Within r2SCAN, Zr5VC6 [C2/m] (-2.25% biaxial strain in the (001) plane) is found to have a unit-cell edge length a of 5.540 Å, a unit-cell parameter b of 9.598 Å, a unit cell dimension c of 5.714 Å, a calculated density of 6.690 g/cm3, an average nearest-neighbor distance of 2.243 Å and a shortest center-to-vertex distance in the Zr coordination polyhedron of 2.287 Å.